Simulation summary

compound & symmetry & functional & remark & result \\
\hline
AgBPb & No. 194 & rSCAN & doubtful: it includes the strain energy of another functional's geometry & ΔE$_{f}$ 1.08 eV per atom \\
ordered CuAl$_{0.5}$In$_{0.5}$Te$_{2}$ & No. 82 & r2SCAN meta-GGA & - & CBM effective mass 0.11 m0 \\